Computed values

Crystal, Space group, System, Functional, Remark, Magnetic moment per atom [μB/atom]
tetragonal CoFe2O3, I4/mmm, "(001) surface plane, 19.0 Å film", GGA-PBE, -, 1.83
rhombohedral PdFe, R-3m, "(11-20) surface plane, 8.1 Å film", r²SCAN, -, 1.73
TiAg3, Pm-3m, "(111) surface, 4.7 Å film", DFT-LDA, -, 0.33
NbTiO4, I-4m2, -, HSE03, -, 0.15
cubic FeCo, Pm-3m, "(110) surface plane, 7.9 Å film", r²SCAN, -, 2.33
Mn3Sn, P63/mmc, -, DFT-LDA, -, 1.07
orthorhombic CuNa2O2, Immm, "(010) surface plane, 6.8 Å film", RPBE, -, 0.00
tetragonal PtCo2MnFe4, P4/mmm, -, r²SCAN, -, 2.39
orthorhombic FeMn2Ge, Ama2, "(100) surface plane, 4.2 Å film", GGA-PBE, -, 2.18
tetragonal FeNi3, I4/mmm, "(100) surface plane, 5.2 Å film", GGA-PBEsol, -, 1.26
trigonal VSe2, P-3m1, "two-dimensional structure, 1 layer", optB88-vdW, -, 0.16
cubic TmMg3, Pm-3m, "(111) surface plane, 5.4 Å film", GGA-PBEsol, -, 0.31
tetragonal NiFe2Ru, P4/mmm, "(110) surface plane, 4.2 Å film", AM05, -, 1.77
orthorhombic Al2CuCoRu2, Cmmm, "(100) surface plane, 4.1 Å film", r²SCAN, -, 0.59
cubic CuCo3, Pm-3m, "(111) surface plane, 6.1 Å film", GGA-PBE, -, 1.31
Zr2Ti2VN5, Imm2, "(010) surface, 6.5 Å film", GGA-PBEsol, -, 0.00
orthorhombic Fe2MoB4, Immm, -, r²SCAN, -, 0.29
tetragonal Ni6PtPdCo6Fe2, I-42m, -, GGA-PBE, -, 1.21
CrSiTe3, -, two-dimensional structure, rSCAN, -, 0.60
rhombohedral FeMnP2Te6, R3, "two-dimensional structure, 2 layers", r²SCAN+rVV10, doubtful, 0.32
L12 Co3Ti, -, "(111) surface plane, 10.2 Å film", GGA-PBE, -, 0.71
monoclinic NiFe4, C2/m, "(100) surface plane, 17.2 Å film", GGA-PBEsol, -, 2.14
orthorhombic VTiO4, Cmmm, -, AM05, -, 0.17
L10 PdNi, P4/mmm, -, AM05, -, 0.52
orthorhombic NiFeB, Ima2, -, GGA-PBEsol, -, 0.68
L12 Ni3Pt, Pm-3m, "(111) surface plane, 10.6 Å film", GGA-PBEsol, -, 0.64
cubic Fe3Pd, Fm-3m, "(110) surface plane, 8.3 Å film", GGA-PBE, -, 2.22
tetragonal CoLiPO4, I-4, "(100) surface plane, 11.9 Å film", GGA-PBEsol, -, 0.43
orthorhombic MnMo, Cmmm, "(010) surface plane, 16.9 Å film", WC, doubtful, 0.69
cubic SnRuBa2O6, Fm-3m, -, GGA-PBE, -, 0.23
RuCo, P2/m, "(001) surface, 6.4 Å film", GGA-PBE, doubtful, 0.67
NbVS2Se2, -, sheet, GGA-PBE, doubtful, 0.23